Calculated properties

* beta-lithium antimonide, under biaxial strain of +3% in the (001) plane, other dimensions fixed: r2SCAN mean distance to the nearest neighbour 2.885 Å, shortest distance from Sb to its first shell of neighbours 2.885 Å, longest distance from Sb to its first shell of neighbours 2.885 Å
* CuNbNi₂ (P4/mmm), same cell size and shape as NbIr₂Cu: r2SCAN mean distance to the nearest neighbour 2.691 Å, mean distance from the Ni site to its 12 nearest neighbours 2.733 Å
* AlCsSi (P-6m2), same cell size and shape as RbAlSi: r2SCAN mean distance to the nearest neighbour 2.905 Å, mean distance from the Cs site to its 18 nearest neighbours 3.956 Å
* brownmillerite-type In₂O₅Sr₂, uniaxial ε_[001] = +2%, ε⊥ = 0: r2SCAN mean distance to the nearest neighbour 2.174 Å, shortest distance from In to its first shell of neighbours 2.032 Å, longest distance from In to its first shell of neighbours 2.264 Å